{"formula": "NaErP4O12", "sg": "P21/c", "xc": "r²SCAN", "average Bader charge of Na [e]": 0.91, "average Bader charge of Er [e]": 2.38, "average Bader charge of P [e]": 3.88, "average Bader charge of O [e]": -1.57}
{"formula": "Ti-Tc-Ru compound Ti₂TcRu", "sg": "Fm3̄m", "xc": "r²SCAN", "average Bader charge of Ti [e]": 1.36, "average Bader charge of Tc [e]": -1.18, "average Bader charge of Ru [e]": -1.54}
{"formula": "Ti-Nb-Cu-Zn compound Ti₂NbCu₂Zn₅", "sg": "P4/mbm", "xc": "r²SCAN", "average Bader charge of Ti [e]": 1.30, "average Bader charge of Nb [e]": 0.53, "average Bader charge of Cu [e]": -0.73, "average Bader charge of Zn [e]": -0.33}
{"formula": "calcium iridium phosphide CaIr₃P₂", "sg": "C2/m", "xc": "r²SCAN", "average Bader charge of Ca [e]": 1.41, "average Bader charge of Ir [e]": -0.40, "average Bader charge of P [e]": -0.11}
{"formula": "cesium neptunium bromide CsNpBr₆", "sg": "R3̄m", "xc": "r2SCAN+U", "average Bader charge of Cs [e]": 0.89, "average Bader charge of Np [e]": 2.17, "average Bader charge of Br [e]": -0.51}
{"formula": "strontium zinc fluoride Sr₂ZnF₆", "sg": "P2₁/c", "xc": "r²SCAN", "average Bader charge of Sr [e]": 1.73, "average Bader charge of Zn [e]": 1.47, "average Bader charge of F [e]": -0.82}
{"formula": "Y-Pt-Zn compound Y₂PtZn", "sg": "Amm2", "xc": "r²SCAN", "average Bader charge of Y [e]": 1.62, "average Bader charge of Pt [e]": -2.15, "average Bader charge of Zn [e]": -1.10}
{"formula": "lead titanium fluoride PbTiF₅", "sg": "C2/c", "xc": "r2SCAN+U", "average Bader charge of Pb [e]": 1.66, "average Bader charge of Ti [e]": 2.22, "average Bader charge of F [e]": -0.78}
{"formula": "K₂IrH₂F₈", "sg": "P2₁/c", "xc": "r²SCAN", "average Bader charge of K [e]": 0.92, "average Bader charge of Ir [e]": 2.15, "average Bader charge of H [e]": 0.75, "average Bader charge of F [e]": -0.69}
{"formula": "Ba₃PS", "sg": "P2₁/m", "xc": "r2SCAN+rVV10", "average Bader charge of Ba [e]": 1.24, "average Bader charge of P [e]": -1.90, "average Bader charge of S [e]": -1.49}
{"formula": "C11H8Cl2N2O2", "sg": "P-1", "xc": "r2SCAN+rVV10", "average Bader charge of C [e]": 0.33, "average Bader charge of H [e]": 0.11, "average Bader charge of O [e]": -1.19, "average Bader charge of N [e]": -0.84, "average Bader charge of Cl [e]": -0.25}
{"formula": "zirconium platinum arsenide ZrPt₅As", "sg": "P4/mmm", "xc": "r²SCAN", "average Bader charge of Zr [e]": 2.00, "average Bader charge of Pt [e]": -0.47, "average Bader charge of As [e]": 0.35}
{"formula": "yttrium gold antimonide YAuSb₂", "sg": "P4/nmm", "xc": "r²SCAN", "average Bader charge of Y [e]": 1.70, "average Bader charge of Au [e]": -0.59, "average Bader charge of Sb [e]": -0.55}
{"formula": "zirconium silver oxide Zr₃AgO", "sg": "Cmcm", "xc": "r²SCAN", "average Bader charge of Zr [e]": 1.11, "average Bader charge of Ag [e]": -1.80, "average Bader charge of O [e]": -1.52}
{"formula": "PtInGa2", "sg": "Cmcm", "xc": "r²SCAN", "average Bader charge of Pt [e]": -1.37, "average Bader charge of In [e]": 0.73, "average Bader charge of Ga [e]": 0.32}
{"formula": "Sc5ZrCo4", "sg": "P4/mmm", "xc": "r²SCAN", "average Bader charge of Sc [e]": 1.36, "average Bader charge of Zr [e]": -0.63, "average Bader charge of Co [e]": -1.55}
{"formula": "erbium copper oxide Er₂Cu₂O₅", "sg": "Pna2₁", "xc": "r2SCAN+U", "average Bader charge of Er [e]": 2.20, "average Bader charge of Cu [e]": 1.12, "average Bader charge of O [e]": -1.33}
{"formula": "barium cadmium titanium oxide BaCd₂Ti₂O₇", "sg": "Imm2", "xc": "r²SCAN", "average Bader charge of Ba [e]": 1.62, "average Bader charge of Cd [e]": 1.28, "average Bader charge of Ti [e]": 2.28, "average Bader charge of O [e]": -1.25}
{"formula": "silver nickel palladium oxide Ag₃NiPd₃O₈", "sg": "C2/m", "xc": "r2SCAN+U", "average Bader charge of Ag [e]": 0.70, "average Bader charge of Ni [e]": 1.30, "average Bader charge of Pd [e]": 1.35, "average Bader charge of O [e]": -0.93}
{"formula": "Pd-Pt-Au compound Pd₄PtAu₄", "sg": "I4/mmm", "xc": "r²SCAN", "average Bader charge of Pd [e]": 0.09, "average Bader charge of Pt [e]": -0.15, "average Bader charge of Au [e]": -0.05}
{"formula": "lanthanum zinc silicide La₂ZnSi", "sg": "Imm2", "xc": "r²SCAN", "average Bader charge of La [e]": 1.09, "average Bader charge of Zn [e]": -0.84, "average Bader charge of Si [e]": -1.34}
{"formula": "silver hollandite (AgMn₄O₈)", "xc": "r2SCAN+U", "average Bader charge of Ag [e]": 0.72, "average Bader charge of Mn [e]": 1.98, "average Bader charge of O [e]": -1.08}
{"formula": "Fe-Pd-Al compound FePd₅Al₂", "sg": "Pbam", "xc": "r²SCAN", "average Bader charge of Fe [e]": 0.72, "average Bader charge of Pd [e]": -0.85, "average Bader charge of Al [e]": 1.78}
{"formula": "Ba-Pt-In compound BaPt₂In₂", "sg": "P4/nmm", "xc": "r²SCAN", "average Bader charge of Ba [e]": 1.33, "average Bader charge of Pt [e]": -1.20, "average Bader charge of In [e]": 0.53}